DFT results

formula & system & theory & remark & oxygen-17 isotropic hyperfine coupling (HFC) [MHz] & principal ¹⁷O hyperfine coupling constant of smallest magnitude [MHz] & intermediate-magnitude principal value of the ¹⁷O hyperfine tensor [MHz] & principal value of A(¹⁷O) with the largest magnitude [MHz] \\
\hline
InGaZnO4 in the amorphous phase & O atom (neighbours Ga at 1.87 Å (which has 3 O), Ga at 2.00 Å (5 O), In at 2.07 Å (4 O); 2.39 Å from the defect) at an O vacancy (charge +1; the missing O was bonded to 2 In, 1 Ga and 1 Zn; nearest metals Ga at 1.7 Å, In at 2.4 Å, Zn at 2.6 Å, In at 2.8 Å and Zn at 3.2 Å) & HSE06 on r2SCAN geometries & not checked against measurements; a learned potential made the glass; this form is never the stable one in HSE06 & -62.0 & -48.7 & -49.8 & -87.5 \\